Calculated properties

At the rMS-RPBEl level, Ca6CuPdGa6Sn4 (space group P-62m) (remark: doubtful: it includes the strain energy of another functional's geometry) shows a formation energy referenced to the P-62m phases of Ca3PdGa3Sn2 and Ca3CuGa3Sn2 of -3.903 meV per atom.